Computed values

Ra5Sb4Te3 [R-3m]
functional: r2SCAN+rVV10
specific surface energy of the easiest face in its most favourable termination: 0.47 J m-2

Y2NH3 [Pn-3m]
functional: r²SCAN
mean atomic volume: 12.4 Å3/atom

Sr2Zn3In5 [Ibam]
functional: r²SCAN
mean atomic volume: 24.9 Å3/atom

Co5Ni2Pt5 [P4/mmm]
functional: r²SCAN
shear modulus G: 93 GPa
elastic modulus (E): 242 GPa

CuAlSi2O6 [C2/c]
functional: r²SCAN
shear modulus G: 80 GPa
elastic modulus (E): 205 GPa

Ac2NiSi [Amm2]
functional: r²SCAN
mass density: 8.33 g/cm^3
signed distance to the hull of all other phases (positive above): 78 meV per atom
atomisation energy per atom: 4.55 eV/atom
DOS(EF): 0.61 per eV per atom

Na3SbO [Cm]
functional: r2SCAN+rVV10
bulk modulus B0: 26 GPa

CaMgAl4C4 [P-3m1]
functional: HSE06
computed band-gap energy: 1.66 eV

Nb3Ni2Si(110) surface [Cmcm], spin polarisation off
functional: r²SCAN
work function: 3.29 eV

Zn29PtTe24S6 [C2], spin polarisation off
functional: HSEsol
E_f: -0.59 eV/atom

Au2Ta4N3 [P63/mmc]
functional: PBEsol
mass density: 16.71 g/cm^3
signed distance to the hull of all other phases (positive above): 47 meV per atom
DOS(EF): 0.16 per eV per atom

Sc12ReCo2Si2Sb [Immm]
functional: r²SCAN
computed band-gap energy: 0.00 eV